DFT results

potassium cuprate(III) (Cmcm), temperature: 300, mass of: K, mass: 14.0 / Boltzmann equation in r2SCAN+U, with K's mass set to 14 / coherence fraction κC/κL at 300 K (r2SCAN+U, BTE, one element's mass changed): 3.69 % / relative contribution of four-phonon processes to the scattering of heat-carrying modes at 300 K, from the r²SCAN+U Boltzmann transport equation with the atomic mass of one element modified: 16.1 % / Λ50 at 300 K (phonon BTE, r2SCAN+U, mass of one element changed): 14.6 nm / lattice thermal conductivity along the a axis at 300 K from the Boltzmann transport equation using r²SCAN+U, with the mass of one element altered: 2.46 W/m·K / b-axis κL at 300 K (r2SCAN+U, phonon BTE, one element's mass altered): 3.84 W/m·K / κL along c at 300 K (r2SCAN+U BTE, modified mass for one element): 16.47 W/m·K
Mg2Ni3O8 (C2/m), temperature: 300, mass of: Mg, mass: 55.0 / Boltzmann equation in r2SCAN+U, with Mg's mass set to 55 / coherence fraction κC/κL at 300 K (r2SCAN+U, BTE, one element's mass changed): 1.46 % / relative contribution of four-phonon processes to the scattering of heat-carrying modes at 300 K, from the r²SCAN+U Boltzmann transport equation with the atomic mass of one element modified: 5.3 % / Λ50 at 300 K (phonon BTE, r2SCAN+U, mass of one element changed): 68.3 nm / lattice thermal conductivity along the a axis at 300 K from the Boltzmann transport equation using r²SCAN+U, with the mass of one element altered: 14.92 W/m·K / b-axis κL at 300 K (r2SCAN+U, phonon BTE, one element's mass altered): 21.40 W/m·K / κL along c at 300 K (r2SCAN+U BTE, modified mass for one element): 22.34 W/m·K
delafossite silver cobaltite (R-3m), temperature: 300, mass of: Ag, mass: 300.0 / Boltzmann equation in r2SCAN+U, with Ag's mass set to 300 / coherence fraction κC/κL at 300 K (r2SCAN+U, BTE, one element's mass changed): 0.12 % / relative contribution of four-phonon processes to the scattering of heat-carrying modes at 300 K, from the r²SCAN+U Boltzmann transport equation with the atomic mass of one element modified: 9.6 % / Λ50 at 300 K (phonon BTE, r2SCAN+U, mass of one element changed): 92.9 nm / lattice thermal conductivity along the a axis at 300 K from the Boltzmann transport equation using r²SCAN+U, with the mass of one element altered: 99.34 W/m·K / b-axis κL at 300 K (r2SCAN+U, phonon BTE, one element's mass altered): 99.34 W/m·K / κL along c at 300 K (r2SCAN+U BTE, modified mass for one element): 37.42 W/m·K